Formula, Case, Theory, Remark, Result
Al(N(CH3)2)(acac) adsorbed on Al/Rh-terminated RhAl(110), acac: acetylacetonate, rev-vdW-DF2, -, closest Al(ads)–Rh(surf) contact 2.39 Å; shortest adsorbate-surface Al-Al bond length 2.85 Å; closest N(ads)–Al(surf) contact 2.08 Å; maximum C-C bond length within the adsorbate 1.49 Å; d_Al–O of the adsorbed species 1.84 Å; d_C–O of the adsorbed species 1.30 Å
Al(CH3)F adsorbed on Rh(111), -, rev-vdW-DF2, "some starts fell apart, so it may be short-lived", closest Al(ads)–Rh(surf) contact 2.44 Å; closest C(ads)–Rh(surf) contact 2.17 Å; d_Al–C of the adsorbed species 2.32 Å; d_C–H of the adsorbed species 1.10 Å; d_Al–F of the adsorbed species 1.66 Å